crystal  space group  case  functional  remark  result
gaseous SiMe3(OAc)  -  name: (acetato)trimethylsilane  G0W0@ωB97X-D3(BJ)//ωB97X-D3(BJ)  -  binding energy of occupied level 1 (counted from the highest, with levels of like energy grouped) 10.5 eV; binding energy of occupied level 2 (counted from the highest, with levels of like energy grouped) 10.9 eV; binding energy of occupied level 3 (counted from the highest, with levels of like energy grouped) 11.1 eV; binding energy of occupied level 4 (counted from the highest, with levels of like energy grouped) 11.9 eV; binding energy of occupied level 5 (counted from the highest, with levels of like energy grouped) 12.4 eV; binding energy of occupied level 6 (counted from the highest, with levels of like energy grouped) 13.7 eV
Al2SbAs  No. 115  nitrogen at the arsenic position (N_{As}), atomically ordered alloy  r2SCAN+rVV10 with HSE06 band edges  -  only stable charge 0.00 e
bare Pd(111)  -  surface Pd atom (bonded to 9 Pd, and to N of the adsorbate; 0.1 Å above the adsorbate-free surface's top heavy atom; one of 2 alike) beside intact adsorbed SiMe2(NMe2)2, coverage 0.95 per nm²  r2SCAN ΔSCF on r2SCAN+rVV10 geometries  its lab check passed, but had no case like this  core-level Pd 3d5/2 binding energy (from the Fermi level, calibrated to one measured line) 335.12 eV; core-level Pd 3d5/2 binding-energy shift (relative to the substrate's own line) 0.03 eV; initial-state part of the Pd 3d5/2 shift (relative to the substrate's own line) 0.05 eV; final-state (screening) part of the Pd 3d5/2 shift (relative to the substrate's own line) -0.02 eV
GaN  -  beryllium–manganese complex (Be_{i}–Mn_{Ga}), charge +2, Cs symmetry, local vibrational mode: the highest of 7  r2SCAN  -  share of the mode's kinetic energy (on the defect's Be) 0.71; share of the mode's kinetic energy (on an N 1.64 Å from the defect's Be) 0.17; share of the mode's kinetic energy (on an N 1.68 Å from the defect's Be) 0.03; angle of the motion from the c axis (for the defect's Be) 90 degrees
uncovered (111) face of iridium  -  surface Ir atom (bonded to H and 9 Ir; level with the adsorbate-free surface's top heavy atom; one of 2 alike) beside the adsorbed product of the step NMe2* → MeN=CH2* + H* (earlier: NMe2 is adsorbed alone), surface concentration Γ = 0.98 nm⁻²  r2SCAN+rVV10  the product may have lower forms  bond length Ir-H 1.91 Å; shortest bond length Ir-Ir 2.65 Å; longest bond length Ir-Ir 2.84 Å
aqueous equilibrium [TaO(C6H4O2)(OH)2(H2O)]⁻ + C6H6O2 ⇌ [Ta(C6H4O2)2(OH)2]⁻ + 2 H2O  -  ligand, in any protonation state: catecholate  PBE0-D3(BJ)/SMD//B3LYP-D4 with no outer waters  not checked against measurements, and ωB97M-V/SMD's mean absolute error on binding constants is 9.3 log units  log10 of the equilibrium constant at 25 °C 8.2
V_N–O complex near the Si(001)/Si3N4 interface  -  0.3 Å into the a-Si3N4 from interface 1  HSE06  one site in one model; one charge is only metastable; the defect moves or rebonds away from this site; includes a wider rearrangement of the stack; its depth differs with its charge; this method missed its lab check  transition level above valence band of Si (+1/0) 1.73 eV
alpha-Al2O3  No. 167  hafnium–carbon complex (Hf_{Al}–C_{O}), lowest formation energy configuration for each q  HSE06  not checked against measurements  lowest principal value of the elastic dipole (positive if it expands the crystal) (charge -1, Fermi level at the valence band top) 18.7 eV; middle principal value of the elastic dipole (positive if it expands the crystal) (charge -1, Fermi level at the valence band top) 32.2 eV; highest principal value of the elastic dipole (positive if it expands the crystal) (charge -1, Fermi level at the valence band top) 34.2 eV
hydroxylated (-111) face of monoclinic-phase HfO2 bearing 2.3 terminal and 2.3 bridging OH groups per square nanometer  -  C atom (in C10H14IrO4; bonded to 3 H and C; one of 4 alike) of the adsorbed product of the step O-H* + Ir(acac)3 → O-Ir(acac)2* + Hacac, surface concentration Γ = 0.76 nm⁻²  HSE06 ΔSCF on r2SCAN+rVV10 geometries  its lab check passed, but had no case like this; the product may have lower forms  core-level C 1s binding energy (from the vacuum level of the adsorbate-free surface, calibrated to one measured line) 290.26 eV
octafluorocyclobutane adsorbed on hydroxylated wurtzite ZnO(0001), with 5.6 bridging OH per nm²  -  non-dissociative adsorption, θ = 0.92 nm⁻²  r2SCAN+rVV10  not checked against measurements; the slab has an unscreened polarization field  adsorption energy (negative if bound) -0.57 eV
ideal, defect-free fcc Cu  -  tensile test along the (114) normal at 0 K with fixed in-plane lattice parameters and no shear, slip prevented by using the smallest cell, tension taken as positive  RPBE  -  normal stress (at 0% strain) 0.0 GPa; normal stress (at 3% strain) 4.4 GPa; normal stress (at 6% strain) 7.9 GPa; normal stress (at 9% strain) 10.8 GPa; normal stress (at 12% strain) 13.1 GPa; normal stress (at 15% strain) 14.9 GPa
amorphous In-Zn oxide (In:Zn = 5:1)  -  In atom (bonded to 6 O; 2.82 Å from the defect) at interstitial H (charge -1; as a hydroxyl; nearest metals Zn at 2.2 Å, In at 2.3 Å, In at 2.6 Å, In at 2.8 Å and In at 3.4 Å)  LAK on r2SCAN geometries  such values missed their lab check, which had only other elements; a learned potential made the glass; it may ionize in a larger cell; metals trap two of the electrons, and in HSE06 such forms are almost never as stable as charge +1  quadrupole coupling C_Q of ¹¹⁵In -213 MHz
(CH3)3CNH2* → CH3C(CH2)(CH3)NH2* + H* step on the (0001) facet of Ru precovered with 2.9 TMM per nm²  -  1.02 nm² cell, tmm: trimethylenemethane  rev-vdW-DF2  -  C-H distance in the transition state (breaking bond) 1.53 Å; magnitude of the transition state's imaginary frequency (rigid slab) 1016 cm-1; net Bader charge on the adsorbate in the transition state -0.07 e; zero-point correction to the forward barrier -0.10 eV
non-crystalline In-Zn oxide of metal composition In:Zn = 1:2  -  O atom (bonded to 1 In and 3 Zn; 2.62 Å from the defect) at an O vacancy (charge 0; the missing O was bonded to 1 In and 3 Zn; nearest metals Zn at 1.5 Å, Zn at 1.7 Å, Zn at 1.8 Å, In at 2.8 Å and In at 2.9 Å)  HSE06 on r2SCAN geometries  such values missed their lab check; a learned potential made the glass  quadrupole coupling C_Q of ¹⁷O 3.32 MHz
RuCp2 adsorbed on fluorinated bixbyite Y2O3(111), with 9.3 F per nm²  -  non-dissociative adsorption, θ = 0.52 nm⁻²  HSE06-D3//r2SCAN+rVV10  not checked against measurements; one of several forms of this termination  adsorption energy (negative if bound) -0.71 eV
NbC  No. 225  Mg_{i} diffusion  r2SCAN  not checked against measurements  migration barrier (in all three dimensions) 1.60 eV; solution energy at the highest saddle (against bulk Mg) 9.99 eV